Simulation summary

Compound	Symmetry	Case	Method	Remark	Result
4H-silicon carbide	-	Mo interstitial (Mo_i), 4H polytype, charge +2, spin 1, about Cs symmetry	r2SCAN on HSE06 geometries	the ground state is unsure	N↑ − N↓ summed over all C atoms 0.72 electrons; N↑ − N↓ summed over all Mo atoms 1.03 electrons; N↑ − N↓ summed over all Si atoms 0.25 electrons
C	Fd-3m	Ge on C's site next to N on C's site, charge 0, spin 1/2, about Cs symmetry	r2SCAN on HSE06 geometries	-	N↑ − N↓ summed over all C atoms 0.82 electrons; N↑ − N↓ summed over all Ge atoms 0.00 electrons; N↑ − N↓ summed over all N atoms 0.18 electrons
ferroelectric orthorhombic hafnium oxide	-	C-N pair (CO–NO), charge 0, spin 1/2, on the O site with 4 Hf at a mean 2.18 Å and the O site with 4 Hf at a mean 2.18 Å, about C1 symmetry	HSE06	the electron may be partly the host's own	N↑ − N↓ summed over all C atoms 0.55 electrons; N↑ − N↓ summed over all Hf atoms 0.16 electrons; N↑ − N↓ summed over all N atoms 0.16 electrons; N↑ − N↓ summed over all O atoms 0.14 electrons